DFT results

formula  space group  case  method  remark  result
BaPb2Te3  P-3m1  -  AM05  -  hole eff. mass (directional harmonic avg.) 0.271 mₑ
rhombohedral Bi1 Mg2 O6 Y1  R3  -  r2SCAN+rVV10  -  me* 0.53 mₑ
Cu2Ga2Se3S  C2  at 1 GPa  r2SCAN+rVV10  -  average volume per atom 20.4 Å^3/atom
orthorhombic Mo1 Ni2  Cmcm  on the lattice of MoRh2  DFT-r2SCAN  -  computed electronic band gap 0.00 eV
orthorhombic Al1 Ni2 Y2  Immm  on the lattice of Er2Ni2Al  DFT-PBEsol  -  mean NN distance 2.616 Å; average distance from the Y site to its 15 nearest neighbors 3.136 Å
monoclinic Pt2 S6 Se1 Sn2 Te1  Cm  -  DFT-PBEsol  doubtful: it includes the strain energy of another functional's geometry  formation energy per atom -0.42 eV per atom
orthorhombic Ge1 Si7 Sn2  Imm2  -  vdW-DF-cx  doubtful: it includes the strain energy of another functional's geometry  formation energy per atom 0.09 eV per atom
rhombohedral As3 Be4 Na1  R-3m  -  PET-OMat-S (machine-learned potential)  -  wavenumber of the lowest-lying optical phonon at the Brillouin zone centre (negative if imaginary) 75.46 cm^-1; lattice thermal conductivity at 300 K, averaged over x, y and z 4.039 W/(m·K); κL (⊥ c, 300 K) 5.296 W/(m·K); lattice thermal conductivity κL along c at 300 K 1.526 W/(m·K); κl,avg (300 K, no isotope scattering) 4.039 W/(m·K)
cubic Au1 Mg1 Sb1  F-43m  -  DFT-PBEsol  -  near-Fermi-level density of states (DOS, window half-width ≈ 0.2 eV) 0.183 states/eV per atom; avg. Fermi velocity vF 7.061 10⁵ m/s; direction-averaged Drude plasma frequency 3.328 eV; direction-averaged resistivity scaling figure of merit (ρ0λ) 33.72 10⁻¹⁶ Ω m²
monoclinic Br7 I1 Mg2 V2  Cm  -  BEEF-vdW  not the ground state  total magnetic moment per atom 0.50 Bohr magnetons per atom
monoclinic sodium cyanamide  C2/m  -  MACE-MPA-0 (machine-learned potential)  -  formation energy per atom -0.54 eV per atom
MgCaO2  R-3m  -2.4% biaxial strain in the (0001) plane, other dimensions held  EV93  -  mean high-frequency relative permittivity 3.480; mean long-wavelength refractive index 1.865; birefringence n∥ − n⊥ relative to the optic axis 0.011